Computed values

formula; symmetry; case; method; result
Zr6CO2; P-31m; -; r²SCAN; ΔHf -1.5 eV/atom
CuCd2GaTe4; I-42m; -; the study of doping limits (r2SCAN, against HSE06's band edges); "depth of the n-type pinning level below the bottom of the conduction band 0.37 eV; p-type doping limit above the VBM 0.23 eV; lower of the n-type and p-type doping limits 0.23 eV"
Li3Mg2SbO6; C2/m; -; HSE06; "calculated minimum direct energy gap 5.86 eV; calculated band gap including spin-orbit coupling 5.75 eV"
CuTa2O6; P42/mnm; -; r²SCAN; magnetization M 0.0 Bohr magnetons per atom
ordered Sc0.5In0.5N; Pna21; -; r²SCAN; "shear modulus μ 48 GPa; Young's modulus of elasticity 129 GPa"
Na2ZrCl6; R-3; (0001) surface; r2SCAN+rVV10; "semi-local DFT electron affinity (EA) 4.27 eV; ionization potential (semilocal DFT) 8.29 eV"
Hf2Zr2O(100); P4/mmm; -; RPBE; Ead of H using RPBE -0.73 eV
CrPd5PtTe2; I4mm; -; r²SCAN; incompressibility 123 GPa